DFT results

Q: What does LAK on r2SCAN geometries give for an In atom (bonded to 6 O at 2.05 to 2.28 Å) in amorphous ternary oxide containing indium and zinc in a mole ratio of 5 to 1 (pristine, quenched model 6) (remark: such values missed their lab check, which had only other elements; a learned potential made the glass)?
A: The ¹¹⁵In C_Q is 184 MHz.